Computed values

Compound; Symmetry; System; Functional; Remark; Result
VTiS3Se; P3m1; -; DFT-LDA; -; "density of states within about 0.2 eV of the Fermi level 0.575 states/eV per atom; largest spin moment on one atom 0.000 μB"
NiRhIr2; I-4m2; -; HSE06 hybrid DFT; -; "density of states within about 0.2 eV of the Fermi level 0.775 states/eV per atom; mean Fermi velocity 5.139 10⁵ m/s"
GaCaBa; I4mm; -; rMS-RPBEl; -; "density of states within about 0.2 eV of the Fermi level 0.804 states/eV per atom; mean Fermi velocity 3.766 10⁵ m/s"
Cu3CeBi2; P-3m1; -; r2SCAN meta-GGA; -; "density of states within about 0.2 eV of the Fermi level 0.833 states/eV per atom; spin polarisation near the Fermi level 87.72 %; largest spin moment on one atom 1.092 μB"
Ni2Al; Cmc21; at 5 GPa; r2SCAN+rVV10; -; density of states within about 0.2 eV of the Fermi level 0.695 states/eV per atom
Al2Co3Ge2; Immm; +1% biaxial strain in the (100) plane, other dimensions held; SOGGA; -; density of states within about 0.2 eV of the Fermi level 0.480 states/eV per atom
PtCuPSe2; Cmc21; -; HLE17; -; density of states within about 0.2 eV of the Fermi level 0.138 states/eV per atom
WCo3Al2; P4/mmm; -0.75% biaxial strain in the (001) plane; r2SCAN meta-GGA; -; "density of states within about 0.2 eV of the Fermi level 0.385 states/eV per atom; energy relative to the unstrained cell 1.909 meV/atom; mean in-plane stress, positive in tension -3.388 GPa"
ZnNb2Ta3; P4/mmm; -; DFT (PBEsol); -; "density of states within about 0.2 eV of the Fermi level 0.937 states/eV per atom; shear modulus (Hill average) 58.60 GPa; Young's modulus (Hill average) 159.1 GPa; elastic constant C11 249.7 GPa; elastic constant C12 175.6 GPa; elastic constant C13 138.8 GPa"
Sn2AlLa; P-3m1; -; r2SCAN meta-GGA; -; density of states within about 0.2 eV of the Fermi level 0.500 states/eV per atom
PdPt5Ag2; Immm; -; HSE06 hybrid DFT; -; density of states within about 0.2 eV of the Fermi level 0.677 states/eV per atom
PdTa6Sb; Pm-3; -; rSCAN; -; density of states within about 0.2 eV of the Fermi level 1.380 states/eV per atom
MoGeO2; R-3m; -; r2SCAN meta-GGA; doubtful; density of states within about 0.2 eV of the Fermi level 0.327 states/eV per atom
Lu4PAsBi2; P2/m; -; HSE06 hybrid DFT; -; density of states within about 0.2 eV of the Fermi level 0.110 states/eV per atom
RuCu2Al3; P-3m1; -; r2SCAN+SOC; -; density of states within about 0.2 eV of the Fermi level 0.293 states/eV per atom
Sn3MgSr; I-4m2; -; HSE12; -; "density of states within about 0.2 eV of the Fermi level 0.360 states/eV per atom; elastic constant C11 41.84 GPa; elastic constant C12 31.99 GPa; elastic constant C13 38.49 GPa; elastic constant C33 64.80 GPa; elastic constant C44 -0.74 GPa"
PdHfHg; P4/nmm; -; optB88-vdW; -; density of states within about 0.2 eV of the Fermi level 0.487 states/eV per atom
Pb4Cr; Im-3m; -; HSE06 hybrid DFT; not the ground state; "density of states within about 0.2 eV of the Fermi level 0.491 states/eV per atom; spin polarisation near the Fermi level 27.81 %; largest spin moment on one atom 3.975 μB"
PdPtIn2; Fm-3m; -; DFT (PBEsol); -; "density of states within about 0.2 eV of the Fermi level 0.353 states/eV per atom; mean Fermi velocity 10.09 10⁵ m/s; shear modulus (Hill average) 29.13 GPa; Young's modulus (Hill average) 82.07 GPa; elastic constant C11 165.4 GPa; elastic constant C12 142.5 GPa"
PdMoTiHf; P4mm; -; HSE06 hybrid DFT; -; "density of states within about 0.2 eV of the Fermi level 0.484 states/eV per atom; mean Fermi velocity 5.002 10⁵ m/s"
GaTi2N; R-3m; +0.75% shear strain between [1-100] and [0001]; DFT-LDA; -; "density of states within about 0.2 eV of the Fermi level 0.405 states/eV per atom; mean Fermi velocity 3.382 10⁵ m/s; energy relative to the unstrained cell 0.240 meV/atom; shear stress 0.827 GPa"
Al2Ti; Cmcm; -; DFT (PBEsol); -; density of states within about 0.2 eV of the Fermi level 0.730 states/eV per atom
Ti3ZnB4; Pmmm; -; r2SCAN-L; -; density of states within about 0.2 eV of the Fermi level 0.198 states/eV per atom
WV3; Fm-3m; -; DFT-LDA; -; "density of states within about 0.2 eV of the Fermi level 1.320 states/eV per atom; mean Fermi velocity 4.539 10⁵ m/s"
AuPd4La; Cmmm; on the lattice of LaPd4Cu; r2SCAN+SOC; -; density of states within about 0.2 eV of the Fermi level 0.493 states/eV per atom
W2TiC2; Immm; -; AM05; -; density of states within about 0.2 eV of the Fermi level 0.419 states/eV per atom
alpha-Zr; P63/mmc; +4.5% shear strain between [11-20] and [0001]; SCAN; -; "density of states within about 0.2 eV of the Fermi level 0.950 states/eV per atom; mean Fermi velocity 3.359 10⁵ m/s"
ordered Ba0.5Sr0.5; Pm-3m; -; MS-PBEl; -; "density of states within about 0.2 eV of the Fermi level 1.607 states/eV per atom; mean Fermi velocity 2.419 10⁵ m/s"
ordered ErP0.25Sb0.75; Cmmm; -; HSE06 hybrid DFT; -; "density of states within about 0.2 eV of the Fermi level 0.121 states/eV per atom; spin polarisation near the Fermi level 2.89 %; largest spin moment on one atom 2.981 μB"
ZnAu2SiO4; I-4; -; r2SCAN+D3(BJ); -; density of states within about 0.2 eV of the Fermi level 0.402 states/eV per atom
Al2CuNi; P4/mmm; on the lattice of NiPtAl2; r2SCAN meta-GGA; -; "density of states within about 0.2 eV of the Fermi level 0.239 states/eV per atom; mean Fermi velocity 9.407 10⁵ m/s; largest spin moment on one atom 0.000 μB"
BaPtGe3; I4mm; -; DFT (PBEsol); -; "density of states within about 0.2 eV of the Fermi level 0.348 states/eV per atom; Drude plasma energy (mean over directions) 4.578 eV; Drude plasma energy (in the basal plane) 4.859 eV; Drude plasma energy (along c) 3.954 eV; resistivity times mean free path, ρλ (mean over directions) 18.32 10⁻¹⁶ Ω m²; resistivity times mean free path, ρλ (in the basal plane) 16.92 10⁻¹⁶ Ω m²"